Compound; System; Method; Remark; Bond dissociation energy D_0 [eV]
cleavage of the InCl2(NH3)–Cl bond in gas-phase InCl3(NH3); -; PBE0-D3(BJ)//ωB97X-D3(BJ); not checked against measurements; 3.94
gas-phase dissociation SbCl2(OMe) → SbCl2 + OCH3; -; r²SCAN-D4//ωB97X-D3(BJ); not checked against measurements; 2.93
cleavage of the TaF4–Cl bond in gas-phase TaF4Cl; -; PBE0-D3(BJ)//ωB97X-D3(BJ); not checked against measurements; 4.25
splitting of CN(g) into atomic nitrogen and atomic carbon; parent molecule: cyano radical; ωB97M-V//ωB97X-D3(BJ); not checked against measurements; 7.47
splitting of AlCl(g) into atomic aluminum and atomic chlorine; -; ωB97M-V//ωB97X-D3(BJ); not checked against measurements; 5.30
gas-phase dissociation GeH3(NHMe) → GeH3 + NHMe; -; ωB97M-V//ωB97X-D3(BJ); not checked against measurements; 3.23
gas-phase dissociation InCl3(PMe3) → InCl2(PMe3) + Cl; -; B2GP-PLYP-D3(BJ)//ωB97X-D3(BJ); not checked against measurements; 4.03
cleavage of the WI5–I bond in gas-phase WI6; -; r²SCAN-D4//ωB97X-D3(BJ); "not checked against measurements; the neutral has a lower form"; 0.94